## MgAg2AsS4 (I-4), Cd substituting for Ag (site 2 of 2), 1 in 8
HSE06 hybrid DFT results
substitution energy E_sub: -1.44 eV

## barium disilicide (R-3m, #166), Sr substitutional on Ba, sublattice concentration 1/8
MACE-MPA-0 (machine-learned potential) results
substitution energy E_sub: -0.19 eV

## φ-AgIn2 (I4/mcm), V substituting for In, 1 in 16
HSE06 hybrid DFT results
substitution energy E_sub: 0.64 eV

## ordered GaTe0.5S0.5 (Cm, #8), Hg substitutional on Ga (site 1 of 6), sublattice concentration 1/18
r2SCAN+D3(BJ) results
substitution energy E_sub: 1.63 eV

## ordered ZnS0.25Se0.75 (P-43m, #215), Cl substitutional on S, sublattice concentration 1/4
HSE06 hybrid DFT results
remark: doubtful: it includes the strain energy of another functional's geometry
substitution energy E_sub: 1.88 eV

## LaTaO4 (Cmc21), Ir substituting for Ta, 1 in 4
MACE-MPA-0 (machine-learned potential) results
substitution energy E_sub: 8.47 eV

## Al5PSb4 (Cm), As substituting for P, 1 in 5
DFT-LDA results
remark: doubtful: it includes the strain energy of another functional's geometry
substitution energy E_sub: 0.13 eV

## Zr5Fe2Pd intermetallic (I4/mcm, #140), Ni substitutional on Fe, sublattice concentration 1/8
HSE06 hybrid DFT results
substitution energy E_sub: -1.88 eV

## La2Pd4AgSi3 (P-4m2), Sb substituting for Si (4-fold site), 1 in 12
r2SCAN meta-GGA results
substitution energy E_sub: -0.73 eV

## CoAgAl2 intermetallic (I-4m2, #119), Ni substitutional on Co, sublattice concentration 1/9
DFT (PBEsol) results
substitution energy E_sub: -0.42 eV

## Ti5Se4 (I4/m), Ir substituting for Ti (12-fold site), 1 in 15
r2SCAN meta-GGA results
substitution energy E_sub: 0.76 eV

## lanthanum tin antimonide LaSn2Sb (P4/mmm, #123), As substitutional on Sb, sublattice concentration 1/8
HSE06 hybrid DFT results
substitution energy E_sub: -0.06 eV

## titanium molybdenum nitride TiMoN2 (P63/mmc, #194), W substitutional on Mo, sublattice concentration 1/8
PET-OMat-S (machine-learned potential) results
substitution energy E_sub: 0.06 eV

## 211 MAX phase vanadium aluminum carbide, Ge substitutional on C, sublattice concentration 1/8
HSE06 hybrid DFT results
remark: doubtful: it includes the strain energy of another functional's geometry
substitution energy E_sub: 5.42 eV

## ordered In0.4Al0.6P0.4As0.6 (Cm, #8), Hg substitutional on Al (next to 1 As and 3 P), sublattice concentration 1/15
r2SCAN+D3(BJ) results
substitution energy E_sub: 2.29 eV

## hexagonal chromium disilicide, Sn substitutional on Cr, sublattice concentration 1/9
HSE06 hybrid DFT results
substitution energy E_sub: 7.36 eV